Calculated properties

| crystal | space group | system | method | remark | static εr | measured |
|---|---|---|---|---|---|---|
| Hf3SiO8 | C2/m | - | DFT-PBE | doubtful | 44.0 | - |
| alpha-silicon nitride | - | - | DFT-PBEsol | - | 8.3 | static permittivity = 7.68 (α, CVD, at 35 GHz, density 3.15 g/cm3) |
| zinc-blende gallium nitride | - | (001) biaxial strain, ε = +3% | DFT (r2SCAN) | - | 10.5 | unstrained GaN (zincblende, F-43m): static permittivity = 9.4 (300 K) |
| In3AlGa2P6 | P31m, trigonal | - | DFT-PBEsol | doubtful | 12.6 | - |